Relaxed structures from a DFT study of these cases:
- C on O's site with added H near the interface of amorphous HfO2 on amorphous In3GaZn2O8
- C on O's site near the interface of amorphous HfO2 on amorphous In3GaZn2O8

They can include metastable forms and reference structures, such as a clean host or a free molecule. Learned potentials proposed many of the starting structures, and made any amorphous part.

A periodic cell (CGa10HHf40In30O159Zn20, charge +4, net moment 1 μB), relaxed in r2SCAN:
261
Lattice="11 0 0 0 11 0 0 0 26.6804" pbc="T T T"
O 7.896 0.963 0.031
In 1.725 9.259 0.302
O 4.331 5.723 0.367
O 5.076 0.004 0.553
Ga 0.824 4.09 0.775
O 3.46 8.245 0.771
O 10.503 5.402 0.936
In 9.621 1.833 0.966
Zn 5.021 1.893 1.05
O 0.413 7.778 1.172
O 6.951 5.305 1.463
Zn 6.902 7.401 1.455
O 7.425 9.62 1.502
O 8.854 7.341 1.644
In 9.609 9.405 1.817
O 0.547 2.626 1.94
O 0.693 10.202 1.948
In 1.836 0.953 2.028
In 4.846 9.487 1.982
O 1.918 5.032 2.052
In 3.635 6.487 2.142
Zn 7.184 0.419 2.17
In 8.848 5.264 2.311
O 3.522 2.171 2.372
Ga 0.712 6.445 2.446
O 9.207 0.42 2.51
O 6.316 2.247 2.539
Zn 5.873 4.115 2.483
O 9.086 3.204 2.739
O 5.368 7.593 2.805
O 3.129 10.41 2.966
Zn 2.962 3.764 3.299
O 2.101 7.291 3.382
O 4.539 4.986 3.539
O 5.813 10.684 3.549
Zn 4.324 0.909 3.712
O 10.501 5.839 3.702
In 1.562 9.229 3.735
Zn 7.743 2.328 3.873
In 10.893 3.423 3.947
O 10.277 9.078 3.915
O 0.662 1.293 4.225
O 7.877 5.651 4.22
In 9.972 0.113 4.527
In 9.23 7.372 4.644
In 5.759 6.58 4.663
O 1.78 3.748 4.86
O 8.033 0.661 4.968
O 7.272 8.061 5.028
In 6.655 9.944 5.325
O 3.539 1.425 5.359
O 7.008 3.069 5.531
O 9.702 3.59 5.673
Ga 8.034 4.634 5.785
O 3.848 6.858 5.776
O 1.865 9.201 5.814
In 1.568 1.546 6.111
In 2.524 5.261 6.092
O 6.245 5.415 6.316
Zn 5.351 3.517 6.418
O 4.737 9.701 6.379
O 10.741 0.14 6.542
O 9.877 8.034 6.524
Ga 3.378 8.434 6.54
Ga 4.219 0.439 6.736
In 7.627 1.505 6.878
Zn 0.299 9.264 6.936
O 3.709 3.974 7.199
O 0.859 5.599 7.247
O 7.418 10.437 7.246
O 5.544 1.574 7.324
O 8.732 5.386 7.396
In 10.456 4.028 7.658
O 2.715 0.502 7.797
O 0.793 2.38 7.921
Ga 9.087 7.136 7.852
Zn 6.558 5.942 8.115
O 8.964 2.286 8.207
O 2.895 8.111 8.378
In 10.348 0.64 8.541
O 6.419 4.01 8.692
Zn 1.279 6.717 8.73
O 7.496 7.578 8.727
O 0.509 9.698 8.928
In 6.942 9.66 9.048
In 4.415 4.359 9.132
Zn 5.314 1.304 9.223
Zn 2.122 2.11 9.271
O 10.313 7.094 9.253
In 2.66 10.026 9.32
O 2.703 5.398 9.621
O 4.856 10.407 9.603
O 8.979 10.11 9.705
O 10.072 4.271 9.806
O 5.335 6.305 9.813
O 3.96 2.485 9.933
In 7.982 3.343 9.865
O 7.006 1.359 10.141
Ga 10.312 8.82 10.181
In 3.592 7.235 10.34
O 10.415 1.237 10.525
O 2.203 0.531 10.659
Ga 9.737 5.918 10.76
O 1.368 7.239 10.794
In 6.973 7.082 10.994
O 7.97 5.247 11.147
O 6.59 9.125 11.082
In 8.548 0.562 11.291
O 1.707 3.081 11.251
H 6.01 1.255 11.412
O 9.101 7.672 11.358
O 3.389 9.044 11.415
In 1.732 5.12 11.46
Ga 5.041 9.982 11.567
In 10.623 3.002 11.731
Zn 0.688 0.292 11.798
In 3.369 1.815 11.869
O 8.534 2.714 11.908
O 5.504 3.499 11.912
O 0.002 9.494 11.895
O 5.392 0.881 12.127
O 10.741 5.18 12.2
O 3.121 6.23 12.521
In 1.639 8.206 12.63
O 5.873 6.883 12.789
C 5.865 4.092 12.878
Zn 8.026 4.296 12.927
In 9.385 8.771 13.15
O 8.177 10.708 13.104
O 10.873 1.394 13.164
Ga 4.637 5.717 13.372
O 2.661 0.982 13.608
O 5.191 9.919 13.574
O 10.998 7.428 13.751
O 1.16 3.904 13.981
Zn 6.122 8.26 14.104
Hf 6.414 0.424 14.322
O 9.085 4.672 14.432
Hf 0.017 5.543 14.405
O 7.985 8.088 14.395
Zn 3.382 10.333 14.428
O 2.562 8.527 14.478
Zn 9.769 0.648 14.727
Hf 1.162 2.046 14.723
O 5.284 2.041 15.004
O 4.338 5.422 15.15
O 0.468 10.877 15.394
O 8.063 0.434 15.501
O 10.38 2.415 15.641
Zn 8.309 6.762 15.665
O 5.051 8.084 15.714
O 1.544 6.023 15.819
Hf 3.244 7.17 15.77
Hf 5.725 3.934 15.874
O 5.744 10.791 16.133
O 10.029 5.957 16.236
O 2.465 2.379 16.256
O 3.037 10.7 16.327
O 7.438 2.85 16.379
Hf 9.213 3.879 16.445
O 6.931 5.476 16.357
Hf 4.282 1.195 16.893
Hf 1.238 9.828 16.882
O 7.651 7.942 17.185
Hf 5.861 9.003 17.316
Hf 7.814 0.993 17.416
O 4.645 3.442 17.359
O 2.513 8.027 17.42
O 10.789 8.293 17.448
O 0.126 4.135 17.569
Hf 0.57 6.368 17.668
O 9.538 10.739 17.734
Hf 1.992 3.342 17.953
O 8.643 4.733 18.195
O 5.931 1.33 18.308
O 9.224 2.162 18.282
Hf 7.102 6.073 18.387
O 5.259 7.444 18.436
Hf 9.051 8.861 18.438
O 4.521 10.006 18.565
O 7.253 10.125 18.553
O 1.262 10.776 18.585
O 3.353 1.897 18.688
O 2.161 5.232 18.691
O 0.869 2.219 19.187
O 5.964 4.843 19.305
Hf 10.449 0.636 19.36
Hf 5.248 3.036 19.516
Hf 10.049 3.755 19.484
O 10.678 5.926 19.511
Hf 3.624 8.251 19.504
O 8.339 7.234 19.57
O 1.523 7.809 19.85
O 10.009 9.555 20.079
Hf 5.904 10.79 20.113
Hf 2.494 0.763 20.197
O 6.833 2.449 20.533
O 8.661 4.564 20.709
Hf 1.54 5.856 20.68
O 3.647 6.601 20.664
O 4.511 1.107 20.779
O 9.79 2.038 20.765
O 2.717 9.811 20.82
O 5.074 9.105 20.952
O 0.616 0.264 21.089
O 0.453 4.079 21.08
O 4.29 3.735 21.167
Hf 9.295 6.378 21.221
Hf 0.706 9.136 21.289
O 7.352 10.687 21.426
O 2.284 2.014 21.788
O 0.109 7.022 21.916
Hf 7.526 3.503 22.041
Hf 0.291 2.221 22.169
O 8.04 7.639 22.156
Hf 4.41 5.541 22.259
O 6.42 5.214 22.418
O 2.271 5.689 22.556
Hf 4.155 2.208 22.72
Hf 3.907 9.182 22.682
Hf 8.207 9.556 22.73
O 1.971 8.604 22.886
O 10.22 9.424 22.859
O 8.856 5.358 23.1
O 4.183 0.087 23.166
O 6.205 2.392 23.28
O 8.921 2.633 23.331
O 4.808 7.398 23.304
O 4.033 4.096 23.648
O 0.585 0.718 23.776
O 0.457 3.31 23.874
Hf 7.26 6.596 23.851
Hf 1.354 6.89 23.875
O 7.263 8.659 24.316
O 8.611 10.94 24.316
O 3.225 1.891 24.622
Hf 9.722 4.235 24.609
Hf 7.512 1.726 24.733
Hf 10.508 10.274 24.752
O 10.933 5.935 24.94
O 3.762 9.22 24.901
O 6.129 0.206 24.956
O 5.754 5.811 25.035
O 2.803 6.31 25.086
Hf 4.125 0.149 25.309
Hf 1.178 1.914 25.323
O 0.587 8.52 25.287
O 8.421 6.255 25.525
O 8.05 3.515 25.555
Hf 3.849 4.31 25.624
Hf 4.481 7.381 25.635
Hf 7.268 9.886 26.105
O 10.597 3.129 26.229
O 10.848 0.577 26.266
O 5.312 3.138 26.327
O 2.166 3.525 26.337
Zn 6.742 4.688 26.335
O 9.287 9.155 26.256
Hf 10.041 7.133 26.388
O 2.381 0.318 26.543
O 6.024 8.293 26.606

A periodic cell (CGa10HHf40In30O159Zn20, net moment 1 μB), relaxed in r2SCAN:
261
Lattice="11 0 0 0 11 0 0 0 26.6804" pbc="T T T"
O 4.328 5.723 0.32
In 1.724 9.254 0.284
O 5.075 10.985 0.504
Ga 0.824 4.078 0.746
O 3.473 8.245 0.716
O 10.485 5.376 0.883
In 9.611 1.825 0.957
Zn 5.054 1.863 1.067
O 0.414 7.755 1.118
O 6.968 5.287 1.423
Zn 6.897 7.385 1.429
O 7.417 9.638 1.471
O 8.849 7.326 1.567
In 9.608 9.375 1.805
O 0.545 2.611 1.898
O 0.691 10.187 1.908
O 1.921 5.027 2.004
In 4.84 9.491 1.967
In 1.829 0.948 2.064
In 3.647 6.476 2.109
Zn 7.219 0.389 2.297
In 8.858 5.248 2.31
O 3.538 2.157 2.372
Ga 0.726 6.444 2.416
O 9.226 0.39 2.482
O 6.371 2.234 2.529
Zn 5.922 4.095 2.486
O 9.091 3.181 2.723
O 5.372 7.588 2.75
O 3.12 10.399 2.945
Zn 3.001 3.765 3.318
O 2.114 7.319 3.3
O 4.566 4.992 3.47
O 5.79 10.67 3.534
O 10.499 5.856 3.656
In 1.54 9.229 3.74
Zn 4.298 0.887 3.758
O 10.264 9.05 3.89
Zn 7.742 2.394 3.962
In 10.933 3.405 3.95
O 0.678 1.265 4.2
O 7.859 5.593 4.207
In 9.948 0.097 4.527
In 5.751 6.557 4.651
In 9.23 7.339 4.67
O 1.819 3.811 4.839
O 7.269 8.056 4.888
O 8.005 0.662 4.952
In 6.65 9.916 5.324
O 3.517 1.404 5.39
O 6.989 3.052 5.647
O 9.714 3.603 5.614
O 3.836 6.859 5.705
Ga 8.014 4.617 5.823
O 1.845 9.172 5.8
In 1.538 1.392 6.15
In 2.578 5.224 6.195
O 6.258 5.452 6.336
O 4.725 9.702 6.305
O 10.72 0.074 6.513
O 9.853 7.962 6.55
Ga 3.382 8.425 6.521
Ga 4.232 0.429 6.779
Zn 5.42 3.54 6.808
In 7.589 1.423 6.962
Zn 0.288 9.183 6.954
O 7.457 10.343 7.215
O 0.894 5.536 7.327
O 5.527 1.533 7.412
O 8.747 5.316 7.411
O 3.741 4.141 7.479
In 10.478 3.963 7.633
O 2.694 0.421 7.769
O 0.809 2.309 7.917
Ga 9.037 7.073 7.893
O 9.032 2.31 8.106
Zn 6.399 5.967 8.161
O 2.921 8.118 8.33
In 10.3 0.563 8.539
O 6.288 4.003 8.73
O 7.435 7.557 8.688
Zn 1.187 6.513 8.935
O 0.507 9.714 8.876
In 6.987 9.64 9.078
O 10.268 7.002 9.267
In 2.619 10.017 9.324
Zn 5.36 1.228 9.408
Zn 2.062 2.064 9.359
In 4.327 4.384 9.524
O 4.848 10.299 9.567
O 7.232 1.164 9.691
O 9.049 9.968 9.724
In 7.97 3.364 9.768
O 10.092 4.201 9.785
O 5.239 6.353 9.807
O 3.951 2.394 9.886
O 2.574 5.509 10.027
In 3.525 7.382 10.273
Ga 10.493 8.726 10.251
O 10.397 1.165 10.512
O 2.264 0.466 10.73
O 1.257 7.711 10.679
Ga 9.701 5.851 10.775
O 7.939 5.24 10.867
In 6.944 7.014 11.025
O 6.574 9.057 11.116
In 8.482 0.509 11.198
O 1.618 2.939 11.192
O 9.121 7.611 11.394
In 10.556 3.009 11.579
O 3.453 8.986 11.582
Ga 5.043 10.011 11.565
Zn 0.708 0.347 11.824
O 8.466 2.647 11.794
In 3.515 1.887 11.904
In 1.961 4.837 11.945
O 10.934 9.584 12.039
O 5.352 0.783 12.123
O 4.028 4.118 12.072
O 10.817 5.179 12.177
In 1.557 8.258 12.695
O 5.752 6.664 12.758
O 8.133 10.667 13.024
H 5.431 2.956 13.142
In 9.292 8.755 13.125
O 10.841 1.491 13.169
Ga 4.499 5.46 13.204
O 2.779 6.45 13.234
Zn 7.944 3.277 13.526
O 2.678 1.003 13.614
O 5.223 9.836 13.648
O 10.888 7.407 13.816
O 1.272 3.929 13.917
C 6.074 2.809 13.998
Zn 5.988 8.074 14.044
Hf 6.473 0.412 14.103
O 9.149 4.452 14.443
Hf 10.972 5.503 14.359
O 7.87 8.049 14.355
Zn 3.442 10.359 14.363
Zn 9.848 0.693 14.733
Hf 1.23 2.055 14.664
O 2.306 8.743 14.657
O 5.321 2.017 15.009
O 4.396 5.332 15.054
O 8.11 0.559 15.383
Hf 3.147 7.053 15.448
O 0.518 10.916 15.386
Zn 8.372 6.813 15.643
O 10.513 2.434 15.701
O 4.93 8.014 15.713
O 1.51 5.892 15.837
Hf 5.806 4.062 15.891
O 2.513 2.401 16.214
O 10.017 5.93 16.218
O 5.887 10.856 16.176
O 3.142 10.741 16.309
O 6.973 5.568 16.375
O 7.459 2.884 16.491
Hf 9.287 3.846 16.49
Hf 1.385 9.758 16.707
Hf 4.355 1.243 16.872
O 7.654 7.975 17.144
Hf 5.838 9.005 17.218
Hf 7.785 0.966 17.32
O 2.501 7.853 17.298
O 4.644 3.405 17.353
O 10.802 8.295 17.382
O 0.162 4.147 17.613
Hf 0.651 6.415 17.648
O 9.495 10.737 17.663
Hf 2.036 3.336 17.906
O 9.271 2.143 18.237
O 8.665 4.74 18.221
O 5.944 1.313 18.336
Hf 7.125 6.103 18.38
Hf 9.07 8.866 18.368
O 5.331 7.455 18.451
O 4.51 9.958 18.531
O 7.246 10.094 18.541
O 1.298 10.701 18.483
O 3.373 1.868 18.657
O 2.212 5.2 18.713
O 0.92 2.173 19.133
Hf 10.499 0.615 19.24
O 5.979 4.848 19.266
Hf 3.647 8.197 19.423
Hf 5.262 3.037 19.47
Hf 10.072 3.728 19.464
O 10.709 5.909 19.511
O 8.383 7.247 19.542
O 1.526 7.763 19.77
O 10.033 9.549 20.014
Hf 2.514 0.709 20.115
Hf 5.918 10.747 20.057
O 6.852 2.49 20.512
Hf 1.554 5.815 20.643
O 4.532 1.082 20.74
O 9.837 1.984 20.71
O 8.709 4.542 20.722
O 3.658 6.598 20.659
O 2.737 9.755 20.759
O 5.094 9.071 20.918
O 0.65 0.224 21.015
O 4.294 3.727 21.135
O 0.493 4.032 21.052
Hf 9.319 6.371 21.178
Hf 0.722 9.112 21.214
O 7.341 10.689 21.408
O 2.307 1.965 21.728
O 0.124 7.01 21.892
Hf 7.522 3.515 22.025
Hf 0.322 2.17 22.11
O 8.052 7.627 22.118
Hf 4.407 5.523 22.24
O 6.42 5.222 22.38
O 2.272 5.667 22.533
Hf 3.919 9.158 22.623
Hf 4.162 2.177 22.667
Hf 8.22 9.547 22.681
O 1.98 8.59 22.834
O 10.237 9.416 22.801
O 4.191 0.061 23.12
O 8.856 5.357 23.082
O 6.205 2.381 23.248
O 8.929 2.615 23.283
O 4.824 7.384 23.274
O 4.037 4.068 23.62
O 0.607 0.688 23.734
O 0.461 3.272 23.825
Hf 7.261 6.601 23.82
Hf 1.354 6.887 23.838
O 7.275 8.665 24.267
O 8.628 10.932 24.255
O 3.228 1.864 24.571
Hf 9.741 4.208 24.561
Hf 7.53 1.706 24.686
Hf 10.515 10.253 24.71
O 6.136 0.197 24.913
O 10.932 5.919 24.895
O 3.772 9.206 24.852
O 5.755 5.787 24.995
O 2.808 6.305 25.039
O 0.594 8.508 25.243
Hf 4.127 0.131 25.272
Hf 1.183 1.887 25.294
O 8.043 3.517 25.483
O 8.407 6.268 25.486
Hf 3.858 4.295 25.597
Hf 4.487 7.376 25.604
Hf 7.274 9.895 26.086
O 10.844 0.558 26.215
O 10.594 3.104 26.186
O 9.287 9.148 26.211
O 5.298 3.121 26.324
O 2.159 3.52 26.284
Zn 6.745 4.67 26.306
Hf 10.031 7.117 26.355
O 2.382 0.308 26.494
O 6.052 8.272 26.546
O 7.923 0.962 26.636

A periodic cell (CGa10HHf40In30O159Zn20, charge +3, net moment 2 μB), relaxed in r2SCAN:
261
Lattice="11 0 0 0 11 0 0 0 26.6804" pbc="T T T"
O 7.919 0.953 0.02
In 1.752 9.25 0.282
O 4.349 5.712 0.355
O 5.09 10.997 0.549
Ga 0.859 4.078 0.768
O 3.49 8.24 0.772
O 10.549 5.401 0.937
In 9.651 1.824 0.96
Zn 5.075 1.885 1.055
O 0.434 7.785 1.163
Zn 6.936 7.395 1.438
O 6.988 5.294 1.461
O 7.457 9.616 1.49
O 8.887 7.336 1.615
In 9.652 9.403 1.812
O 0.589 2.614 1.93
O 0.748 10.206 1.942
In 1.898 0.954 2.023
In 4.89 9.491 1.99
O 1.957 5.018 2.054
In 3.683 6.48 2.141
Zn 7.234 0.406 2.191
In 8.893 5.271 2.315
O 3.58 2.174 2.387
Ga 0.757 6.446 2.429
O 9.256 0.419 2.513
O 6.385 2.253 2.532
Zn 5.923 4.115 2.511
O 9.148 3.212 2.755
O 5.416 7.592 2.797
O 3.186 10.419 2.981
Zn 3.019 3.763 3.323
O 2.145 7.293 3.368
O 4.588 4.999 3.552
O 5.876 10.688 3.564
Zn 4.375 0.902 3.744
O 10.552 5.857 3.7
In 1.612 9.231 3.732
Zn 7.801 2.329 3.883
O 10.331 9.102 3.9
In 10.967 3.434 3.953
O 0.759 1.323 4.242
O 7.936 5.676 4.208
In 10.065 0.141 4.54
In 5.834 6.613 4.67
In 9.311 7.392 4.671
O 1.849 3.792 4.897
O 8.119 0.672 4.988
O 7.351 8.095 5.013
O 3.655 1.512 5.387
In 6.739 9.972 5.367
O 7.108 3.086 5.548
O 9.797 3.611 5.694
Ga 8.12 4.665 5.777
O 3.935 6.936 5.777
O 1.933 9.253 5.803
In 2.647 5.309 6.116
In 1.667 1.622 6.151
O 6.338 5.442 6.315
O 4.809 9.778 6.362
Zn 5.458 3.549 6.462
O 10.009 8.137 6.498
Ga 3.454 8.517 6.545
O 10.818 0.26 6.573
Ga 4.321 0.513 6.775
In 7.737 1.524 6.906
Zn 0.398 9.392 6.964
O 3.828 4.05 7.245
O 8.879 5.515 7.295
O 1.01 5.692 7.293
O 7.471 10.476 7.301
O 5.652 1.639 7.383
In 10.571 4.144 7.649
O 2.796 0.556 7.792
Ga 9.23 7.246 7.841
O 0.919 2.5 7.973
Zn 6.711 6.037 8.092
O 9.031 2.313 8.27
O 2.983 8.235 8.384
In 10.499 0.781 8.608
O 6.588 4.074 8.701
Zn 1.409 6.886 8.731
O 7.639 7.669 8.66
O 0.575 9.829 8.948
In 7.036 9.661 9.127
In 4.586 4.457 9.166
Zn 5.357 1.392 9.278
O 10.454 7.237 9.251
Zn 2.176 2.281 9.439
In 2.733 10.149 9.374
O 4.979 10.502 9.597
O 10.098 4.459 9.726
O 2.911 5.54 9.688
O 5.478 6.43 9.682
O 9.024 10.265 9.791
In 8.149 3.449 9.897
O 4.099 2.632 10.021
Ga 10.341 8.939 10.178
O 7.071 1.437 10.332
In 3.791 7.405 10.343
O 10.638 1.375 10.587
O 2.366 0.689 10.7
Ga 9.718 6.003 10.756
O 1.55 7.337 10.801
O 6.503 9.053 11.115
H 6.504 1.451 11.161
O 7.972 5.283 11.225
In 6.904 7.037 11.194
O 1.804 3.207 11.326
In 1.712 5.256 11.341
O 9.075 7.735 11.261
O 3.402 9.18 11.383
In 8.847 0.662 11.463
Ga 5.055 10.125 11.583
Zn 0.901 0.304 11.89
O 8.699 2.79 11.892
O 0 9.541 11.89
In 3.539 1.972 12.024
In 10.781 3.047 12.05
O 10.764 5.289 12.164
O 5.4 0.904 12.271
O 5.103 6.85 12.454
O 4.789 3.836 12.677
In 1.511 8.198 12.691
Zn 7.861 4.215 12.967
In 9.215 8.716 13.112
O 8.149 10.602 13.087
O 10.688 1.19 13.191
O 2.41 6.094 13.171
Ga 4.17 5.535 13.313
C 5.949 3.768 13.352
O 2.46 0.904 13.527
O 5.109 9.833 13.599
O 10.801 7.494 13.813
O 7.662 7.559 13.869
Zn 5.81 8.039 13.942
O 0.819 3.652 13.969
Hf 6.259 0.379 14.297
O 9.112 4.588 14.373
Hf 0.013 5.538 14.353
Zn 3.298 10.332 14.39
O 2.418 8.57 14.528
Zn 9.623 0.467 14.751
Hf 0.997 1.816 14.826
O 5.075 1.876 15.115
O 4.276 5.342 15.127
O 0.371 10.774 15.42
O 7.92 0.265 15.496
Zn 8.19 6.673 15.484
O 10.201 2.215 15.721
Hf 3.134 7.081 15.668
O 4.964 7.954 15.679
Hf 5.675 3.855 15.788
O 1.472 5.887 15.838
O 5.617 10.679 16.126
O 2.335 2.326 16.238
O 9.955 5.932 16.173
O 7.389 2.755 16.318
O 6.901 5.38 16.306
O 2.936 10.682 16.301
Hf 9.159 3.828 16.369
Hf 4.23 1.122 16.897
Hf 1.217 9.725 16.878
O 7.639 7.909 17.02
Hf 5.814 8.925 17.24
O 4.56 3.369 17.324
Hf 7.766 0.935 17.391
O 2.475 7.934 17.365
O 10.743 8.223 17.434
O 0.055 4.066 17.531
Hf 0.478 6.286 17.631
O 9.488 10.682 17.714
Hf 1.952 3.292 17.933
O 8.599 4.651 18.151
O 5.897 1.261 18.306
O 9.132 2.073 18.345
Hf 7.059 6.001 18.306
O 5.257 7.387 18.417
Hf 8.995 8.801 18.384
O 4.467 9.932 18.53
O 7.196 10.033 18.509
O 1.217 10.689 18.582
O 3.294 1.858 18.697
O 2.088 5.18 18.674
O 0.805 2.155 19.151
Hf 10.396 0.574 19.347
O 5.935 4.787 19.252
Hf 5.204 2.987 19.47
Hf 9.997 3.684 19.451
O 10.629 5.873 19.496
O 8.285 7.175 19.493
Hf 3.605 8.184 19.469
O 1.504 7.76 19.832
O 9.966 9.477 20.049
Hf 5.862 10.715 20.067
Hf 2.452 0.702 20.18
O 6.789 2.427 20.517
O 3.624 6.529 20.626
O 8.634 4.525 20.691
Hf 1.504 5.804 20.651
O 4.483 1.043 20.754
O 9.757 1.986 20.775
O 2.693 9.756 20.805
O 5.04 9.037 20.924
O 0.43 4.022 21.05
O 0.578 0.211 21.076
O 4.272 3.691 21.145
Hf 9.26 6.348 21.167
Hf 0.677 9.082 21.256
O 7.318 10.636 21.383
O 2.265 1.962 21.768
O 0.077 6.98 21.888
Hf 7.498 3.462 22.013
Hf 0.272 2.185 22.145
O 8.016 7.618 22.114
Hf 4.394 5.502 22.228
O 6.409 5.186 22.397
O 2.252 5.648 22.533
Hf 4.145 2.165 22.687
Hf 3.884 9.148 22.657
Hf 8.195 9.532 22.7
O 10.206 9.391 22.843
O 1.949 8.567 22.868
O 8.857 5.348 23.079
O 4.188 0.047 23.151
O 6.192 2.358 23.273
O 8.904 2.613 23.32
O 4.782 7.367 23.283
O 4.029 4.064 23.629
O 0.588 0.69 23.762
Hf 7.267 6.572 23.826
O 0.444 3.279 23.855
Hf 1.358 6.852 23.855
O 7.268 8.635 24.293
O 8.608 10.921 24.295
O 3.224 1.856 24.594
Hf 9.72 4.22 24.587
Hf 7.513 1.714 24.725
Hf 10.508 10.249 24.729
O 10.941 5.909 24.93
O 3.75 9.199 24.896
O 6.137 0.185 24.951
O 5.764 5.794 25.02
O 2.812 6.29 25.073
Hf 4.134 0.129 25.296
Hf 1.181 1.897 25.302
O 0.593 8.498 25.276
O 8.056 3.506 25.545
O 8.434 6.247 25.507
Hf 3.871 4.294 25.605
Hf 4.491 7.368 25.625
Hf 7.288 9.873 26.092
O 10.856 0.559 26.245
O 10.611 3.126 26.223
O 9.301 9.144 26.241
O 5.33 3.118 26.309
O 2.186 3.509 26.314
Zn 6.756 4.684 26.334
Hf 10.059 7.122 26.375
O 2.4 0.312 26.536
O 6.045 8.28 26.59
